First-principles data

| crystal | system | theory | mean Bader charge of Ga [e] | mean Bader charge of Nd [e] | mean Bader charge of N [e] |
|---|---|---|---|---|---|
| Nd-doped layered hexagonal GaN (4.17% of cation sites, layers held flat) | stress-free, one quasi-random Ga46Nd2N48 cell | r2SCAN+rVV10 | 1.69 | 1.88 | -1.70 |